compound; symmetry; case; theory; remark; result
Fe2MnGe; Fm-3m; -; r2SCAN with spin–orbit coupling; -; "orbital magnetic moment of iron with spins along c 0.051 μB; orbital magnetic moment of manganese with spins along c 0.020 μB; m_orb(Fe) for M ∥ a 0.050 μB; m_orb(Mn) for M ∥ a 0.013 μB"
Zr3Ti4 intermetallic; P6_3/m; -; r²SCAN; -; number of electrons outside the atoms per formula unit 0.18
Pt2Cu2Ge (platinum copper germanide); R-3m; -; r²SCAN; -; "electric field gradient V_zz at Pt -13.1 ×10²¹ V/m²; electric field gradient asymmetry η at the platinum nucleus 0.00"
Rb5InPb8 intermetallic; R-3m; -; r2SCAN with spin–orbit coupling; The undoped crystal's own electrons and holes change the coefficient by 10 μV/K or more up to 10¹⁹ per cm³ at 600 K and up to 10²⁰ at 900 K, and the second set's often at heavier doping and lower temperature too. Those values hang on the gap, and on giving electrons and holes the same relaxation time. r2SCAN usually makes a gap too narrow. HSE06 gives these bands a gap of 0.50 eV; "a-axis Seebeck coefficient α_a (undoped, T = 600 K) -27 μV K⁻¹; a-axis Seebeck coefficient α_a (undoped, T = 900 K) 8 μV K⁻¹; Seebeck coefficient along c at zero doping and T = 900 K -68 μV K⁻¹"
MgMnPt4Al2 intermetallic; R-3m; -; r²SCAN; -; electric field gradient V_zz at Mn -0.07 ×10²¹ V/m²
Cu2HfTe2S; C2/m; Te vacancy, site 4i at 0.07 0 0.79; HSE; further charges may be stable; "(2+/+) level relative to the valence band maximum 0.00 eV; (2+/+) level's depth below the conduction band minimum 0.40 eV; (+/0) level relative to the valence band maximum 0.05 eV; (+/0) level's depth below the conduction band minimum 0.35 eV"
NiIr2Ge4; C2/m; 193Ir Mössbauer spectrum; r²SCAN; -; "quadrupole splitting ΔE_Q of Ir 2.26 mm/s; electric field gradient V_zz at Ir 14.1 ×10²¹ V/m²; electric field gradient asymmetry η at the iridium nucleus 0.52"
Mn3Ni12Si (manganese nickel silicide); P4/mmm; -; r2SCAN with spin–orbit coupling; -; "magnetic anisotropy constant K -0.048 MJ/m³; E_MAE -0.0052 meV per magnetic atom"
NbP(001)/Cs2PtC2(11-20) junction; -; -; r2SCAN+rVV10; this method failed a lab check: work of separation; interface separation energy 0.68 J/m2
SrPdAuGe2 (strontium palladium gold germanide); I-4m2; -; r²SCAN; -; "electric field gradient V_zz at Au 4.68 ×10²¹ V/m²; electric field gradient asymmetry η at the gold nucleus 0.00; Au quadrupolar coupling magnitude 61.9 MHz; Au NQR frequency ν_NQR (highest line) 30.9 MHz"
fergusonite lanthanum orthoniobate; C2/c; Cr replacing Nb; r2SCAN with HSE06 band edges; -; "(0/−) level relative to the valence band maximum 2.97 eV; (0/−) level's depth below the conduction band minimum 2.39 eV; (−/2−) level relative to the valence band maximum 4.14 eV; (−/2−) level's depth below the conduction band minimum 1.23 eV"
beryllium monosulfide; P6_3mc; conduction-band electrons; HSE06 with spin–orbit coupling; -; "maximum S²σ/τ at 300 K 8.7 ×10¹⁰ W/(m K² s); maximum S²σ/τ at 600 K 19 ×10¹⁰ W/(m K² s); maximum S²σ/τ at 900 K 29 ×10¹⁰ W/(m K² s)"
Co3InB (cobalt indium boride); Pm-3m; -; r2SCAN with spin–orbit coupling; -; "magnetic anisotropy constant K -1.20 MJ/m³; E_MAE -0.22 meV per magnetic atom"
alpha-ZnP2O6; C2/c; Zn vacancy; HSE; further charges may be stable; "(2+/0) level relative to the valence band maximum 1.30 eV; (2+/0) level's depth below the conduction band minimum 5.78 eV; (0/2−) level relative to the valence band maximum 1.76 eV; (0/2−) level's depth below the conduction band minimum 5.32 eV"
SrAgAsO4; Cmcm; Gd on Ag's site, in equilibrium with the phases into which the crystal would decompose; r2SCAN with HSE06 band edges; -; formation energy for E_F in the middle of the band gap 2.34 eV
HfAu4Zn3 intermetallic; P4/mmm; -; r²SCAN; -; "electric field gradient V_zz at Hf -5.28 ×10²¹ V/m²; Hf quadrupolar coupling magnitude 430 MHz; Hf NQR frequency ν_NQR (highest line) 92.1 MHz; electric field gradient V_zz at Au -3.32 ×10²¹ V/m²; electric field gradient asymmetry η at the gold nucleus 0.88"
ZrAuB (zirconium gold boride); Cmcm; -; r²SCAN; -; "Au quadrupolar coupling magnitude 119 MHz; Au NQR frequency ν_NQR (highest line) 60.3 MHz; electric field gradient asymmetry η at the boron nucleus 0.15"
Mg3SeS2; Cc; -; r²SCAN; -; "n for E ∥ (θ = 67° from z, φ = 0° from x) 1.984; n (E ∥ b) 1.984; n for E ∥ (θ = 23° from z, φ = 180° from x) 1.985"
La6ScIn intermetallic; P4/mmm; -; r²SCAN; -; "electric field gradient V_zz at Sc -0.39 ×10²¹ V/m²; electric field gradient asymmetry η at the scandium nucleus 0.00; Sc quadrupolar coupling magnitude 2.09 MHz; Sc NQR frequency ν_NQR (highest line) 0.447 MHz"
Ag5Au intermetallic; Amm2; Au-197 Moessbauer spectrometry; r²SCAN; -; "quadrupole splitting ΔE_Q of Au -0.57 mm/s; electric field gradient V_zz at Au -5.41 ×10²¹ V/m²; electric field gradient asymmetry η at the gold nucleus 0.10"
Ba5Ge2Bi; I4/mcm; -; r²SCAN; -; "computed smallest direct band-gap energy E_g,dir 0.09 eV; computed band gap in the presence of spin-orbit coupling 0.07 eV"
Rb5P2Br2; Cmce; -; HSE; -; computed smallest direct band-gap energy E_g,dir 0.74 eV
Al2Ge2O7; C2/c; Mg replacing Al; r2SCAN with HSE06 band edges; -; (3+/2+) level relative to the valence band maximum 0.41 eV
strontium tantalum oxynitride; Cc; -; r²SCAN; -; "electron polaron effective mass 0.81 mₑ; polaron-renormalized hole effective mass 2.2 mₑ"